Calculated properties

We ran r2SCAN on ZnGeAsP [Cc, no. 9] and found that its rms atomic displacement of zinc per Cartesian direction at 298 K is 0.098 angstrom, its rms atomic displacement of germanium per Cartesian direction at 298 K is 0.082 angstrom, its rms atomic displacement of arsenic per Cartesian direction at 298 K is 0.083 angstrom and its rms atomic displacement of phosphorus per Cartesian direction at 298 K is 0.083 angstrom.
We ran r2SCAN+U on ZrVSi2O7 [C2] and found that its rms atomic displacement of zirconium per Cartesian direction at 298 K is 0.059 angstrom, its rms atomic displacement of vanadium per Cartesian direction at 298 K is 0.068 angstrom, its rms atomic displacement of silicon per Cartesian direction at 298 K is 0.061 angstrom and its rms atomic displacement of oxygen per Cartesian direction at 298 K is 0.085 angstrom.
We ran r2SCAN+rVV10 on the gallium aluminum sulfide GaAlS3 [Cmc2_1, no. 36] and found that its rms atomic displacement of gallium per Cartesian direction at 298 K is 0.094 angstrom, its rms atomic displacement of aluminum per Cartesian direction at 298 K is 0.093 angstrom and its rms atomic displacement of sulfur per Cartesian direction at 298 K is 0.089 angstrom.
We ran r2SCAN on CaP2N4 [Cc, no. 9] and found that its rms atomic displacement of calcium per Cartesian direction at 298 K is 0.090 angstrom, its rms atomic displacement of phosphorus per Cartesian direction at 298 K is 0.058 angstrom and its rms atomic displacement of nitrogen per Cartesian direction at 298 K is 0.074 angstrom.